According to RPBE//r²SCAN+rVV10, the reaction In* + 3 HCl(g) + TMEDA(g) → In vacancy holding 3 H + InCl3(TMEDA)(g) (TMEDA = tetramethylethylenediamine) at a top In atom (originally bonded to 5 O) on adsorbate-free In2O3(111) (bixbyite) (lateral cell area of 1.78 nm²) (remark: not checked against measurements; the last uptake includes an O atom's return to its site) has a net reaction energy per atom removed of -2.48 eV. At the ωB97M-V//r²SCAN+rVV10 level, the etch reaction NiCl2(s) + C2H6(g) → NiCl(C2H5)(g) + HCl(g) of bulk crystalline NiCl2 (R-3m) (remark: only r2SCAN+rVV10 has a lab check's verdict; another spin state is close in energy) shows a net reaction energy per atom removed of 4.50 eV. At the ωB97M-V//r²SCAN+rVV10 level, the reaction Sc* + 3 F* + 3 Sn(acac)2(g) → Sc vacancy + Sc(acac)3(g) + 3 SnF(acac)(g) at a top Sc atom (originally bonded to 5 F) on ScF3(100) at its fivefold site (lateral cell area of 1.62 nm²) (remark: r2SCAN+rVV10 missed its lab check on which materials etch; the vacancy's form may be peculiar to r2SCAN+rVV10) shows a net reaction energy per atom removed of 3.50 eV. At the ωB97M-V//r²SCAN+rVV10 level, the etch reaction SnF4(s) + Hacac(g) → SnF3(acac)(g) + HF(g) of bulk crystalline SnF4 (I4/mmm) (remark: only r2SCAN+rVV10 has a lab check's verdict) shows a net reaction energy per atom removed of 1.44 eV. According to r²SCAN+rVV10, the reaction Al* + 3 F* + CO(g) → Al vacancy + AlF3(CO)(g) at a top Al atom (originally bonded to 5 F) on α-AlF3(01-12) (CN = 5 site) (lateral cell area of 1.92 nm²) (remark: not checked against measurements) has a net reaction energy per atom removed of 4.95 eV. At the HSE06-D3(BJ)//r²SCAN+rVV10 level, the reaction Al* + 3 F* + 3 C2H6(g) → Al vacancy + Al(C2H5)3(g) + 3 HF(g) at a top Al atom (originally bonded to 3 F and 3 O) on fluorine-passivated α-Al2O3(0001) with 10.2 fluorine atoms per nm² (surface: rebuilt, cell area: 1.37 nm²) (remark: r2SCAN+rVV10 missed its lab check on which materials etch; the starting site has a lower form; the surface has many rebuilt forms, and lower ones may exist) shows a net reaction energy per atom removed of 10.41 eV. According to rev-vdW-DF2//r²SCAN+rVV10, the reaction Hf* + 4 F* + 2 HCl(g) → Hf vacancy + HfF2Cl2(g) + 2 HF(g) at a top Hf atom (originally bonded to 6 F) on (100) HfF4 (lateral cell area of 1.52 nm²) (remark: r2SCAN+rVV10 missed its lab check on which materials etch) has a net reaction energy per atom removed of 3.11 eV. At the ωB97M-V//r²SCAN+rVV10 level, the reaction Cu* + I* + 2 CO(g) → Cu vacancy + CuI(CO)2(g) at a top Cu atom (originally bonded to 3 I) on (110) CuI (lateral cell area of 1.52 nm²) (remark: not checked against measurements; includes a rearrangement of the surface; the vacancy's form may be peculiar to r2SCAN+rVV10) shows a net reaction energy per atom removed of 2.21 eV.